DFT results

formula & case & functional & remark & mean O 1s binding energy shift in the initial-state approximation, relative to the same atoms without the defect [eV] \\
\hline
amorphous InGaZnO4 with a low mass density of 5.24 g cm⁻³ & 11 O atoms (those within 4 Å of the defect) at an O vacancy (charge +2; the missing O was bonded to 1 In, 1 Ga and 1 Zn; nearest metals In at 2.2 Å, Zn at 2.7 Å, Ga at 2.8 Å, Zn at 3.0 Å and Zn at 3.2 Å) & r2SCAN meta-GGA & not checked against measurements; a learned potential made the glass; without the cell's charged background, about 0.2 eV higher per unit of positive charge & 0.22 \\